DFT results

DFT (r2SCAN) predicts that Sc<sub>2</sub>PdCuGa<sub>4</sub> [Amm2] has a density of states at the Fermi level of 0.29 per eV per atom.

DFT (r2SCAN) gives La<sub>4</sub>ZnIn [C2/m] a density of states at the Fermi level of 0.77 per eV per atom.

DFT (r2SCAN) predicts that Mg<sub>2</sub>HfZn<sub>6</sub> [Immm] has a density of states at the Fermi level of 0.33 per eV per atom.

DFT (r2SCAN) predicts that LaCo<sub>2</sub>Ga<sub>2</sub>B [P4/mmm] has a density of states at the Fermi level of 0.39 per eV per atom.

DFT (r2SCAN) predicts that Zr<sub>2</sub>Pt<sub>2</sub>Ge [P4/mbm] has a density of states at the Fermi level of 0.40 per eV per atom.

r²SCAN+U gives SrFeOsO6 [P312] a density of states at the Fermi level of 0.25 per eV per atom.

DFT (r2SCAN) gives Co<sub>2</sub>RhAl<sub>8</sub> [Immm] a density of states at the Fermi level of 0.21 per eV per atom.

DFT (r2SCAN) predicts that LaCu<sub>4</sub>Al<sub>2</sub> [I4/mmm] has a density of states at the Fermi level of 0.40 per eV per atom.

DFT (r2SCAN) gives Mn<sub>2</sub>FeZn [P4mm] a density of states at the Fermi level of 0.49 per eV per atom.

DFT (r2SCAN) gives MnAu<sub>12</sub>Zn<sub>3</sub> [P-6m2] a density of states at the Fermi level of 0.28 per eV per atom.

DFT (r2SCAN) gives SrNiPN [P4/nmm] a density of states at the Fermi level of 0.39 per eV per atom.

DFT (r2SCAN) gives Y<sub>6</sub>Sn<sub>2</sub>ON [Fm-3m] a density of states at the Fermi level of 0.65 per eV per atom.